Calculated properties

AgLiS6Ta2 in Cmmm, No. 65 / PBEsol / DOS near E_F (about ±0.2 eV): 0.205 states/eV per atom
Li2Mg3As2Te in P4/mmm / PBEsol / DOS near E_F (about ±0.2 eV): 0.260 states/eV per atom
Heusler CuRh2Sn / revPBE / DOS near E_F (about ±0.2 eV): 0.402 states/eV per atom / ⟨v_F⟩: 5.060 10⁵ m/s
C4Hf2MoTi in C2/m, No. 12, uniaxial [010] strain of -1% / PBEsol / DOS near E_F (about ±0.2 eV): 0.343 states/eV per atom / elastic strain energy: 1.773 meV/atom / applied uniaxial stress (σ > 0 for tension): -4.832 GPa
AlCTaTi in P-3m1, No. 164, (0001) in-plane biaxial strain of +3% / r2SCAN / DOS near E_F (about ±0.2 eV): 0.293 states/eV per atom
W2MnFe in P4/mmm / WC / DOS near E_F (about ±0.2 eV): 1.133 states/eV per atom / spin polarization near the Fermi level: 45.38 % / maximum spin magnetic moment on a single atom: 1.761 Bohr magnetons
Mo3NbTa in Cm, No. 8, uniaxial [010] strain of -2% / rev-vdW-DF2 / DOS near E_F (about ±0.2 eV): 0.524 states/eV per atom / elastic strain energy: 6.928 meV/atom / applied uniaxial stress (σ > 0 for tension): -6.950 GPa
L12 Fe3Ge / PBE / DOS near E_F (about ±0.2 eV): 0.738 states/eV per atom / ⟨v_F⟩: 2.552 10⁵ m/s / spin polarization near the Fermi level: -54.16 % / arithmetic mean of the Voigt and Reuss shear moduli: 69.34 GPa / aggregate Young's modulus Y (VRH): 184.3 GPa / elastic modulus C11: 227.3 GPa
CoRu in Pm-3m, No. 221 / WC / DOS near E_F (about ±0.2 eV): 1.695 states/eV per atom / ⟨v_F⟩: 3.204 10⁵ m/s / spin polarization near the Fermi level: -50.35 % / maximum spin magnetic moment on a single atom: 1.313 Bohr magnetons
Cd7Li in P-6m2, No. 187 / r2SCAN / DOS near E_F (about ±0.2 eV): 0.260 states/eV per atom
L10 GaTi in P4/mmm, No. 123, (001) in-plane biaxial strain of -2.4% / PBE / DOS near E_F (about ±0.2 eV): 0.746 states/eV per atom / ⟨v_F⟩: 4.058 10⁵ m/s / elastic strain energy: 11.85 meV/atom / mean in-plane stress σ_∥ (positive = tensile): -4.612 GPa
AlGeLa in I41md, No. 109 / PBEsol / DOS near E_F (about ±0.2 eV): 0.189 states/eV per atom / arithmetic mean of the Voigt and Reuss shear moduli: 52.63 GPa / aggregate Young's modulus Y (VRH): 129.2 GPa / elastic modulus C11: 114.7 GPa / elastic modulus C12: 55.45 GPa / elastic modulus C13: 51.84 GPa